Relaxed structures from a DFT study of N on O's site in amorphous Ga-Zn oxide (Ga:Zn = 2:1)

They can include metastable forms and reference structures, such as a clean host or a free molecule. Learned potentials proposed many of the starting structures, and made any amorphous part.

A periodic cell (Ga48NO95Zn24, charge -1), relaxed in HSE06:
168
Lattice="12.7984 0 0 0 12.7984 0 0 0 12.7984" pbc="T T T"
Ga 6.567 0.429 0.011
N 0.303 0.286 0.086
Ga 8.29 3.216 0.053
O 7.684 9.279 0.143
Ga 12.587 4.745 0.157
O 10.295 1.528 0.38
O 6.636 4.177 0.436
O 5.287 11.129 0.745
Ga 9.724 12.587 0.776
O 9.022 6.598 0.934
Zn 12.563 7.95 0.865
Ga 3.428 1.378 0.971
O 9.688 4.073 1.034
Ga 4.603 7.497 1.049
O 5.322 1.428 1.075
Zn 3.05 4.609 1.202
Zn 7.229 5.867 1.242
O 7.851 12.602 1.193
O 12.356 3.206 1.295
Zn 9.067 8.538 1.397
Ga 6.506 9.953 1.422
O 12.123 6.041 1.569
O 2.506 2.816 1.67
O 10.959 8.95 1.709
Ga 10.663 2.696 1.765
Ga 6.004 2.998 1.789
Zn 0.84 12.607 1.873
O 2.785 0.006 1.951
O 7.744 2.545 2.094
Zn 10.306 5.604 2.14
O 3.898 6.152 2.052
O 5.647 8.504 2.225
O 1.103 7.865 2.322
Zn 4.058 11.517 2.271
O 10.618 12.095 2.252
Ga 0.934 2.813 2.588
Ga 11.478 10.57 2.563
O 0.509 10.731 2.568
O 7.59 10.498 2.818
Ga 7.213 12.305 2.92
O 4.839 3.76 2.974
O 3.45 9.82 3.008
O 0.329 1.214 3.133
O 6.733 5.84 3.062
Ga 1.655 9.406 3.133
Ga 0.504 6.303 3.168
O 0.664 4.435 3.421
O 10.295 2.311 3.491
O 8.684 8.081 3.485
O 5.446 12.287 3.451
Ga 4.952 5.702 3.571
Zn 10.621 8.183 3.661
Ga 8.461 2.324 3.766
Ga 4.786 8.947 3.924
O 9.654 5.413 3.963
O 8.113 0.514 4.093
Ga 8.079 6.393 4.15
Zn 11.632 1.142 4.263
O 11.892 6.95 4.263
O 10.974 9.951 4.256
Ga 4.106 3.217 4.631
O 4.57 7.29 4.623
Zn 7.743 9.489 4.552
O 2.314 2.97 4.795
O 1.609 6.254 4.773
Ga 4.603 0 4.985
O 1.756 9.22 4.97
O 2.799 12.495 5.025
O 7.756 3.339 5.06
O 5.877 9.822 5.091
O 5.134 1.804 5.175
Ga 10.99 5.691 5.245
Ga 1.206 4.467 5.303
O 4.513 4.905 5.26
Zn 1.834 1.243 5.693
O 10.593 12.337 5.723
Zn 8.617 12.46 5.711
O 7.446 6.801 5.753
Zn 2.039 10.946 5.824
O 12.726 1.443 5.865
O 12.128 4.44 5.878
Ga 1.5 7.698 5.893
Ga 11.228 10.583 5.913
Ga 6.742 2.385 6.176
Ga 4.302 6.457 6.296
O 8.026 10.653 6.331
O 0.128 10.855 6.479
O 10.213 6.652 6.654
O 5.134 12.284 6.663
Ga 6.076 10.704 6.814
Ga 11.606 0.514 6.93
O 7.725 0.954 6.859
O 1.832 4.576 7.114
O 2.842 7.225 7.098
Ga 8.423 6.436 7.196
O 0.197 7.545 7.208
O 10.43 9.601 7.266
O 2.79 1.671 7.445
O 10.463 1.867 7.391
Zn 11.543 3.433 7.37
O 5.739 2.951 7.568
Ga 11.269 7.957 7.555
Zn 4.666 1.253 7.693
O 5.447 6.363 7.746
O 5.064 9.317 7.743
O 2.409 10.78 7.79
Ga 8.951 1.217 8.179
Ga 2.083 3.147 8.196
Zn 1.468 6.219 8.159
Ga 8.692 10.719 8.189
O 8.102 5.012 8.269
O 7.949 7.89 8.319
Ga 0.629 11 8.262
O 12.495 12.624 8.342
Zn 6.098 4.637 8.432
Ga 6.069 7.929 8.479
O 6.862 11.2 8.528
O 0.258 2.825 8.733
O 9.547 12.314 8.663
Ga 3.631 9.934 8.814
O 10.802 4.328 9.026
O 10.917 7.59 9.314
O 8.372 2.372 9.409
Ga 0.168 1.128 9.532
Ga 9.049 4.07 9.537
O 5.232 0.96 9.617
Ga 9.234 8.153 9.7
O 0.117 10.173 9.744
O 0.73 5.603 9.842
Ga 5.84 11.994 9.832
O 2.768 3.346 9.904
O 2.714 8.702 9.925
O 8.934 9.926 9.88
Ga 12.335 4.168 9.99
O 1.737 0.472 10.093
Zn 6.594 2.309 10.249
O 4.406 10.92 10.168
O 6.12 4.187 10.307
O 5.7 8.093 10.265
Zn 3.432 1.545 10.386
Zn 10.458 12.289 10.395
O 11.458 1.103 10.55
Zn 12.327 7.061 10.602
O 3.86 5.947 10.835
Ga 3.966 7.733 10.88
Ga 1.263 9.53 10.982
O 8.705 7.196 11.128
Ga 2.601 4.636 11.228
O 8.867 4.35 11.372
O 6.768 12.015 11.407
O 12.521 3.338 11.586
Zn 8.214 10.705 11.561
Zn 6.98 7.847 11.694
Ga 5.382 4.896 11.79
O 11.409 5.767 11.793
Ga 1.706 12.586 11.846
O 0.331 8.244 11.87
O 7.421 1.849 12
O 2.139 10.788 11.973
O 9.822 11.618 12.043
O 3.385 0.661 12.092
Ga 9.616 5.879 12.074
Zn 4.068 10.575 12.111
Ga 12.036 1.619 12.278
O 3.97 3.9 12.407
O 3.927 8.546 12.536
O 1.573 5.141 12.688
O 5.892 6.583 12.741
